Task: estimate the PBE+D3(BJ) result for Cs2NaGaCl6 (R-3m, rhombohedral).
Answer: electron effective mass m* 0.77 mₑ

Q: What does DFT (LDA) give for CdPdO2 (Pmna, orthorhombic)?
A: The electron effective mass m* is 0.53 mₑ.

Task: estimate the DFT-PBE result for TiPtSi (F-43m).
Answer: electron effective mass m* 0.53 mₑ

Task: estimate the DFT-r2SCAN result for CsGeBr2Cl (Cm).
Answer: electron effective mass m* 0.25 mₑ

Task: estimate the DFT (LDA) result for BN (boron nitride) (P-6m2, hexagonal).
Answer: electron effective mass m* 0.85 mₑ

Task: estimate the PBE+D3(BJ) result for a sheet of ScNbN2Br2 (Pmm2) (1 layer).
Answer: electron effective mass m* 0.19 mₑ

Task: estimate the DFT-r2SCAN result for BiSbSTe2 (Pm) (remark: doubtful).
Answer: electron effective mass m* 0.28 mₑ

Task: estimate the rev-vdW-DF2 result for a freestanding sheet of Hf2ZrTiN4Br4 (Fmm2, orthorhombic) (1 layer).
Answer: electron effective mass m* 0.34 mₑ

Task: estimate the GLLB-SC result for a freestanding sheet of SnPtS2Se2 (P2/m, monoclinic) (1 layer).
Answer: electron effective mass m* 0.47 mₑ

Task: estimate the DFT-r2SCAN result for BaSrO4 (Pmn21, orthorhombic).
Answer: electron effective mass m* 1.04 mₑ

Task: estimate the DFT (LDA) result for AgSbBr4 (P2/m).
Answer: electron effective mass m* 0.63 mₑ

Q: What does DFT-PBEsol give for Ag3NbTe3S (R3m)?
A: The electron effective mass m* is 1.03 mₑ.

Q: What does GLLB-SC give for a freestanding sheet of CdI2-type platinum dioxide (2 layers)?
A: The electron effective mass m* is 1.39 mₑ.

Q: What does WC give for Zn3Tl3AlGa2O12 (Cm)?
A: The electron effective mass m* is 0.14 mₑ.

Q: What does DFT-r2SCAN give for In2SeS (P63mc, hexagonal)?
A: The electron effective mass m* is 0.15 mₑ.

Q: What does rev-vdW-DF2 give for WMo3Te6S2 (Pm)?
A: The electron effective mass m* is 0.60 mₑ.

Q: What does DFT-PBE give for InGa2Al3P6 (Cm, monoclinic) (remark: doubtful)?
A: The electron effective mass m* is 0.35 mₑ.

Q: What does revTPSS give for Pb6Te2SSe3 (Cm, monoclinic) (remark: doubtful: the gap is so narrow that the bands may be inverted)?
A: The electron effective mass m* is 0.16 mₑ.

Q: What does DFT (LDA) give for MgTiO3 (C2/m)?
A: The electron effective mass m* is 2.65 mₑ.

Task: estimate the LAK result for AuReO4 (I41/a, tetragonal).
Answer: electron effective mass m* 0.63 mₑ

Q: What does DFT-PBEsol give for Al2B3As4P (Cm, monoclinic) (remark: doubtful: the gap is so narrow that the bands may be inverted)?
A: The electron effective mass m* is 0.36 mₑ.

Task: estimate the DFT-PBE result for SnSiO4 (C2221).
Answer: electron effective mass m* 0.58 mₑ

Task: estimate the r2SCAN+D3(BJ) result for Th2SeS5 (Pm, monoclinic) (remark: doubtful).
Answer: electron effective mass m* 0.57 mₑ

Q: What does DFT-PBE give for NaLiSi4N6 (Cm, monoclinic)?
A: The electron effective mass m* is 0.47 mₑ.

Task: estimate the DFT-PBEsol result for Na3LiCr2O8 (Amm2) (remark: doubtful).
Answer: electron effective mass m* 4.41 mₑ

Q: What does DFT-r2SCAN give for HfGeO4 (hafnium germanate) (Ima2, orthorhombic)?
A: The electron effective mass m* is 0.77 mₑ.

Task: estimate the DFT-PBE result for HfTi2SnO8 (Imm2, orthorhombic).
Answer: electron effective mass m* 0.77 mₑ

Task: estimate the DFT-PBE result for Mo2SSe2Te (P21/m).
Answer: electron effective mass m* 0.67 mₑ

Q: What does WC give for Cd2ZnHgTe4 (Cm, monoclinic)?
A: The electron effective mass m* is 0.03 mₑ.

Q: What does DFT-r2SCAN give for K3RbNi2O4 (Amm2, orthorhombic) (remark: doubtful)?
A: The electron effective mass m* is 8.38 mₑ.

Task: estimate the PBE+D4 result for a freestanding sheet of 4H-gallium selenide (2 layers).
Answer: electron effective mass m* 0.14 mₑ

Q: What does DFT-r2SCAN give for Ga3Al5Sb3As5 (Cm, monoclinic)?
A: The electron effective mass m* is 0.08 mₑ.